Within mBEEF, monoclinic Al₂TeSSe in Cc, monoclinic is found to have a formation energy per atom of -0.92 eV atom⁻¹.

orthorhombic Ti₃Cu₄Si₄ in Immm, orthorhombic was studied in PET-OMAD-S (machine-learned potential), where its formation energy per atom equals -0.51 eV atom⁻¹.

orthorhombic Ru₂SnPb₃ in Fmm2, orthorhombic was studied in SevenNet-l3i5 (machine-learned potential), where its formation energy per atom equals 0.07 eV atom⁻¹.

Within DFT-PBEsol, orthorhombic MnCo₅Ga₆ in Immm, orthorhombic is found to have a formation energy per atom of -0.28 eV atom⁻¹.